Calculated properties

HSE06 + SOC gives electron carriers in monoclinic Cu$_2$Ga$_2$Te$_3$Se (space group C2) a thermopower at 600 K for a doping level of 1e+18 cm⁻³ of -393 μV/K, a thermopower at 600 K for a doping level of 1e+19 cm⁻³ of -231 μV/K and a thermopower at 600 K for a doping level of 1e+20 cm⁻³ of -126 μV/K. PBEsol + SOC gives monoclinic ZrTiTe$_4$ (space group P2/m) a v$_F$,rms of 0.45 ×10⁶ m/s, a logarithmic moment ω$_{ln}$ of the Eliashberg function of 13 meV, an Allen–Dynes root-mean-square phonon frequency ω$_2$ of 16 meV, an electron-phonon coupling constant λ times mean square phonon energy of 97 meV², a median phonon energy weighted by α²F(ω)/ω of 15 meV and an energy of the highest-frequency phonon mode of 33 meV.